Computed values

In experiments on As2CdGe (I-42d), the band gap is 0.53 eV. chalcopyrite As2CdGe was studied in HSE06, where its computed widest gap near the Fermi level equals 0.443 eV and its computed gap between filled and empty levels equals 0.443 eV.
Within PBEsol, Sn substituting for V in Rb2AgVSe4 (Fddd) (1 in 4) is found to have a computed widest gap near the Fermi level of 1.000 eV and a computed gap between filled and empty levels of 0.000 eV.
Iron on the indium site in InLa3O6 (No. 36) (on 1 of 4 sublattice sites) was studied in DD-PBE0, where its computed widest gap near the Fermi level equals 4.821 eV, its computed gap between filled and empty levels equals 4.821 eV, its net spin moment of the cell equals 5 μB and its largest spin moment on one atom equals 3.912 μB.
Within B3PW91, a neutral S vacancy (site 1 of 3) in TiSn3S6Se2 (P-3m1) (36-atom cell) (remark: doubtful: the cells may differ in a second way, such as a distortion that only some of them made, so their differences needn't come from the stated change) is found to have a computed widest gap near the Fermi level of 1.639 eV and a computed gap between filled and empty levels of 1.639 eV.